{"compound": "RbCu2F5", "space_group": "C2/c, No. 15", "method": "r2SCAN+rVV10", "magnetic moment [μB per atom]": 0.00}
{"compound": "TlLuTeSe", "space_group": "R3m, No. 160", "method": "r2SCAN+rVV10", "volume [Å³ per atom]": 30.3}